Compound & Symmetry & Case & Method & Remark & Result \\
\hline
reaction MoO$_{2}$I$_{2}$* + B* → MoO$_{2}$I* + BI* on the Mo(110) surface & - & - & rev-vdW-DF2 & this method missed its lab check & reaction barrier referenced to the separately adsorbed reactants 1.06 eV \\
electron-impact ion-pair formation from gas-phase SnHBr$_{3}$ giving SnBr$_{3}$⁺ and H⁻ & - & - & r2SCAN-D4//ωB97X-D3(BJ) & not checked against measurements & reaction threshold energy from thermochemistry at 0 K 10.31 eV \\
gaseous CuF & - & name: copper monofluoride & ωB97M-V without VV10//ωB97X-D3(BJ) & - & permanent dipole moment 5.33 D \\
atomic Cl adsorbed on bare anatase TiO2(101) & - & coverage 0.86 per nm² & rev-vdW-DF2//r2SCAN+rVV10 & not checked against measurements & E$_{slab}$+ads − E$_{slab}$ − E$_{ads}$,free -0.72 eV; adsorption energy E$_{ads}$, with ½ E(Cl$_{2}$) as the adsorbate reference 0.69 eV \\
the aqueous conversion of [Hg(CH3N5)(OH)(H2O)2]⁺ (distorted seesaw, singlet, ligand bound by 1 ring N, protonated at ring N) to [Hg(CH3N5)(OH)]⁺ (linear, singlet, ligand bound by 1 ring N, protonated at ring N) & - & balanced by liquid water; ligand, in any protonation state: 5-aminotetrazolate & ωB97M-V/SMD//B3LYP-D4 with no outer waters & not checked against measurements & ΔG° at 25 °C -6.5 kJ/mol \\
interstitial F at the (113) twin grain boundary in C54-phase TiSi$_{2}$ & - & one solute atom per 0.72 nm², with a the shortest axis and c the longest & r²SCAN & not checked against measurements; the fracture surfaces are metastable & ΔW$_{sep}$ per solute atom (Rice-Wang), as-cleaved solute site, negative for embrittlement -1.71 eV; Δ(2γ_int), solute left at its as-cleaved site -0.38 J m⁻²; ΔE$_{FS}$, interstitial solute from bulk TiSi$_{2}$ to the cleaved surface, solute not relocated after cleavage (negative if bound) -4.28 eV \\
fluorine-on-oxygen substitutional defect in amorphous indium-gallium-zinc oxide (In:Ga:Zn molar ratio of 1:3:6) & - & charge -1, as a fluoride ion, with two electrons trapped near it, with F bonded to Zn at 1.97 Å, Ga at 2.13 Å, Ga at 2.19 Å & r²SCAN & a learned potential made the glass; in a larger cell the conduction band may take its electrons; a lower form of another sort isn't counted & wavenumber of the highest harmonic normal mode of the defect in a frozen host 412 cm-1; q$_{Bader}$ of that F -0.81 e \\
amorphous In-Ga-Zn-O (In:Ga:Zn = 3:1:2) & - & Ga atom (bonded to 4 O at 1.81 to 1.90 Å), defect-free, quenched sample 6 & r²SCAN & such values missed their lab check; a learned potential made the glass & NQCC C_Q for Ga-71 -16.0 MHz; quadrupolar asymmetry parameter η$_{Q}$ 0.75 \\
aqueous conversion of [Ce(C2H3O2)(H2O)7]²⁺ (tricapped trigonal prismatic, doublet, ligand bound by 2 carboxyl O) to [Ce(C2H3O2)(H2O)7]²⁺ (dodecahedral, doublet, ligand bound by 1 carboxyl O) & - & ligand, in any protonation state: acetate & r2SCAN-D4/SMD//B3LYP-D4 with no outer waters & not checked against measurements; Ce's f orbital was held fixed, which can move it by several kJ/mol & ΔG° at 25 °C 1.2 kJ/mol \\
diamond cubic Si & #227 & pair made of a substitutional aluminum dopant and a substitutional platinum dopant, charge 0, spin 1/2, about C1 symmetry, nucleus: Si with 3 Si at 2.34 to 2.36 Å and 1 Al at 2.43 Å, 6.07 Å from the atom with the most spin & DD-PBE0 on HSE06 geometries & the isotropic part lacks core polarization & Fermi-contact hyperfine coupling a for silicon-29 -26.4 MHz; axial spin-dipolar term b of the ²⁹Si A-tensor (A∥ = a$_{iso}$ + 2b) -6.14 MHz \\
gaseous WOCl3 & - & - & ωB97X-D3(BJ) & - & total dipole moment 1.29 D \\
gas-phase reaction SiMe(NMe2)3 + HF → SiF(NMe2)3 + CH4 & - & - & transition-state theory on r2SCAN-D4//PBE0-D3(BJ) & not checked against measurements; the barrier from the reactants' complex may be much higher & log10(k′/s⁻¹), with k′ the pseudo-first-order rate constant at 100 Pa co-reactant and 200 °C -12.5; log10(k′/s⁻¹), with k′ the pseudo-first-order rate constant at 100 Pa co-reactant and 300 °C -10.0; log10(k′/s⁻¹), with k′ the pseudo-first-order rate constant at 100 Pa co-reactant and 400 °C -8.2 \\